BiP3O9 in No. 20 was studied in r2SCAN meta-GGA, where its frequency of the highest polar LO mode equals 1352 cm^-1.